Calculated properties

transition-state theory on rev-vdW-DF2//r2SCAN+rVV10 predicts that the reaction NH3(g) → NH2* + H* (dissociative adsorption) at neighbouring atoms of two dimers in one row (bare Si and bare Si) on clean Si(001)-2×1 (2.36 nm² cell) (remark: r2SCAN+rVV10 missed its lab check on barriers; the path was followed in a higher electronic state) has a lg(k/s⁻¹), adsorbed state → TS, at 1000 °C of 9.3.